cubic yttria in Ia-3, oxygen interstitial adjacent to an oxygen interstitial, charge -1, spin 1/2, about C1 symmetry, nucleus: Y with 7 O at 2.26 to 2.36 Å, 2.26 Å from the atom with the most spin; DD-PBE0 on HSE06 geometries (remark: this charge is never the stable one; the isotropic part lacks core polarization); isotropic ⁸⁹Y hyperfine coupling a 8.96 MHz; axial ⁸⁹Y hyperfine coupling b (A∥ = a + 2b) -0.47 MHz